Calculated properties

Q: What does DFT (r2SCAN) give for the Σ31 (651)[-111] symmetric tilt grain boundary in bcc Mo?
A: The shortest Mo–Mo interatomic distance is 2.48 Å.